Within RPBE-D3//r2SCAN+rVV10, NH₂/GaN(101̄0) with Ga–F capping on every top Ga and N–H capping on every top N (molecular adsorption, coverage 1.01 nm⁻²) (remark: not checked against measurements) is found to have an adsorption energy, defined as E(adsorbate/surface) − E(surface) − E(free adsorbate) of -0.53 eV. single Re atom on freestanding monolayer 1H-WSe₂ with an O_Se substitutional defect in the upper face was studied in rev-vdW-DF2 on r2SCAN+rVV10 geometries (remark: not checked against measurements; leaving the opening costs more; a lower state that displaces an atom of the sheet isn't counted), where its permeation barrier across the sheet, referenced to the lowest-energy site equals 1.50 eV. Within transition-state theory with Eckart tunneling on ωB97M-V//ωB97X-D3(BJ), gas-phase ligand exchange between Rh(C₂H₅)₂Cl and Zn(C₂H₅)₂ to form Rh(C₂H₅)₃ and Zn(C₂H₅)Cl (remark: not checked against measurements; overstated, as the saddle lies below the reactants) is found to have a log10(k_∞/cm³ molecule⁻¹ s⁻¹) at 100 °C of -9.7, a log10(k_∞/cm³ molecule⁻¹ s⁻¹) at 200 °C of -10.7, a log10(k_∞/cm³ molecule⁻¹ s⁻¹) at 300 °C of -11.7 and a log10(k_∞/cm³ molecule⁻¹ s⁻¹) at 400 °C of -12.5. Within r2SCAN ΔSCF on r2SCAN+rVV10 geometries, a Co atom (in C6H5CoO; bonded to 6 C, and to 2 Pd of the surface) of the adsorbed product of the step CoCp(CO)2 → Co(C5H5)(CO)* + CO* on pristine palladium (111) substrate (adsorption density 0.95 nm⁻²) (remark: not checked against measurements; may be in another magnetic state; the product may have lower forms; less sure for a transition metal in a compound) is found to have a core-level Co 2p3/2 binding-energy shift (relative to Co bonded to 7 C in gaseous CoCp(CO)2, after adding the adsorbate-free surface's work function) of -2.67 eV, an initial-state part of the Co 2p3/2 shift (relative to Co bonded to 7 C in gaseous CoCp(CO)2, after adding the adsorbate-free surface's work function) of 0.72 eV and a final-state (screening) part of the Co 2p3/2 shift (relative to Co bonded to 7 C in gaseous CoCp(CO)2, after adding the adsorbate-free surface's work function) of -3.39 eV. Re diffusion by exchange with a vacancy in RuAl (ruthenium aluminide) [No. 221] (Al sublattice, paired with V_Al, rich limits at the elemental references or the onset of spontaneous vacancy formation, other compounds not considered) was studied in optB86b-vdW on r2SCAN geometries (remark: the same calculation in r2SCAN missed its lab check; the vacancy wasn't relaxed in its final electronic state; diffusion in real samples may be far faster), where its diffusion activation energy at the equilibrium vacancy concentration under Ru-rich conditions equals 6.78 eV and its diffusion activation energy at the equilibrium vacancy concentration under Al-rich conditions equals 8.04 eV. Within optB88-vdW//rev-vdW-DF2, the reaction Al(CH3)2Cl* → Al(CH3)Cl* + CH3* on Al/Ni-terminated NiAl(110) precovered with 7.5 Cl per nm² (0.94 nm² cell) (remark: the same calculation in rev-vdW-DF2 missed its lab check on clean surfaces' barriers; only an estimate, as no saddle converged) is found to have an energy of the activated complex relative to the reactant in the gas phase of 0.42 eV and a TS energy shift, covered minus clean surface, gas-referenced of 1.34 eV. ClO⁻-driven aqueous oxidation of Si-H in the Si(OSiH₃)(SiH₃)₂-H model cluster of native silicon oxide (extra explicit H2O: 3, etchant: 1 mol/L, reaction type: multistep oxidation) was studied in ωB97M-V/C-PCM//B3LYP-D4 (remark: this method missed its lab check; the change with temperature is unreliable; only the oxidant's O transfer was searched, and its Cl transfer may be much faster), where its log10 of the per-bond transition state theory rate in s⁻¹ at 80 °C in 1 M etchant equals 2.0. A La–vacancy defect pair (LaHf–VO) in hafnon (hafnium silicate) (charge +2, spin 1/2, about C1 symmetry, nucleus: La with 7 O at 2.28 to 2.44 Å, part of the defect, 4.83 Å from the atom with the most spin) was studied in HSE06 hybrid DFT (remark: the defect's images may have set the spin's place; the isotropic part lacks core polarization), where its eigenvalue of the ¹³⁹La hyperfine interaction tensor with the smallest absolute value equals 4.84 MHz, its intermediate-magnitude principal value of the ¹³⁹La hyperfine tensor equals 4.98 MHz and its largest-magnitude principal value of the ¹³⁹La hyperfine tensor equals 30.1 MHz. B on Ga's site next to Mg on Ga's site in zinc-blende GaAs [F-43m] (charge -1) was studied in r2SCAN meta-GGA (remark: such values missed their lab check, which had only other elements; one k-point can split like atoms by about 0.3 eV), where its initial-state Ga 2p core-level shift ΔE_B with respect to the perfect crystal for the atom at 5.9 Å from the defect centre equals -0.15 eV. Within r2SCAN+rVV10//rev-vdW-DF2, the dissociation of adsorbed CH₃OH into adsorbed CH₂OH and H on O-precovered Ru(0001) (5.9 O atoms per nm²) (lateral cell area: 1.02 nm²) (remark: the same calculation in rev-vdW-DF2 missed its lab check on clean surfaces' barriers; the barrier may be too high, as the path starts above the reactants' lowest state; any barrier to entering the layer is left out) is found to have an energy of the activated complex relative to the reactant in the gas phase of -0.12 eV. An O atom (of a hydroxyl; neighbours In at 2.18 Å (which has 6 O), In at 2.35 Å (6 O), In at 2.36 Å (6 O); H at 0.974 Å; 0.97 Å from the defect) at interstitial H (charge +1; as a hydroxyl; nearest metals In at 2.7 Å, In at 2.8 Å, In at 2.9 Å, In at 2.9 Å and In at 3.0 Å) in a-InGaZnO (In:Ga:Zn = 2:3:1) (convolved with a 1 eV broadening function, energies calibrated on the observed peak of ZnO) was studied in r2SCAN with half a core hole (remark: not checked against measurements; a learned potential made the glass), where its O K-edge σ_abs at peak 1 of 4 equals 0.81 Mb, its O K-edge absorption cross section at the 2nd of 4 peaks equals 0.99 Mb, its photoabsorption cross-section σ at the 3rd of 4 O K-edge peaks equals 1.45 Mb and its absolute height of the 4th of 4 oxygen K-edge XAS peaks equals 0.68 Mb. Within r2SCAN ΔSCF on r2SCAN+rVV10 geometries, an F atom (in CF2; bonded to C; one of 2 alike) of reacted CF2 (inserted into a surface Si-O bond) on amorphous SiO₂ with 4.1 F atoms/nm² (adsorption density 0.69 nm⁻²) (remark: not checked against measurements; one small patch, and a learned potential made the glass; the surface is metastable, as it has a lower form; other products may be lower) is found to have a ΔBE(F 1s) vs. F bonded to C in CF₂(g) of -2.63 eV, a F 1s CLS in the initial-state approximation, relative to F bonded to C in isolated CF₂ molecules of -1.13 eV and a final-state component ΔE_final of the F 1s shift from F bonded to C in CF₂ gas of -1.50 eV.